When an added W atom (bonded to 6 O at 1.76 to 2.67 Å; 1.1 Å into the bixbyite In2O3 from the interface) at W on In's site with added H (charge +4; at the interface) in a stack of amorphous Al2O3 on cubic bixbyite In2O3(001) is calculated with HSE06 (remark: one small model of the interface; includes a wider rearrangement of the stack), the ground-state intrinsic atomic orbital (IAO) charge on the tungsten atom is 2.06 e.